First-principles data

* a free-standing (010) film of 6 cation layers cut from antipolar orthorhombic (Pbca) ZrO2, indexed on a 10.1 × 5.3 × 5.1 Å cell, with 5 H2O taken up on each face per 51 Å² cell: PBEsol on r2SCAN+rVV10 geometries (remark: the same calculation in r2SCAN+rVV10 missed its lab check; the bare film is only metastable) E_ads per H₂O on the clean slab (negative if exothermic) -1.202 eV
* a free-standing (001) film of 6 cation layers cut from tetragonal (P42/nmc) HfO2, indexed on a 3.6 × 3.6 × 5.2 Å cell, with 1 × (O replaced by 2 Cl) on each face per 25 Å² cell: r2SCAN+rVV10 (remark: not checked against measurements; the bare film is only metastable; it may have no barrier to the lower form; only metastable) E(products) − E(reactants) per O replaced by 2 Cl when the clean slab reacts with HCl and liberates H₂O -0.364 eV, ionisation energy minus that of the adsorbate-free film (taken from the bulk valence band edge, mean of both sides) 0.94 eV
* freestanding (001)-oriented film of θ-phase Al₂O₃ (C2/m, 6 cation layers thick), Miller indices referred to a 11.8 × 2.9 × 5.6 Å cell, 2×1 surface cell, 3 HF adsorbed per 34 Å² cell on each surface: one-shot HSE06 on r2SCAN+rVV10 orbitals and geometries (remark: not checked against measurements) E_ads per HF on the clean slab (negative if exothermic) -2.058 eV
* polar o-phase (Pca21) Hf₀.₅Zr₀.₅O₂ (010) film with 6 layers of metal ions and vacuum on both sides, c as the polar axis, Hf layers alternating with Zr layers, each surface carrying 1 adsorbed NH₃ per 27 Å²: r2SCAN+rVV10 (remark: not checked against measurements; the bare film is only metastable) E_ads per NH₃ on the clean slab (negative if exothermic) -1.699 eV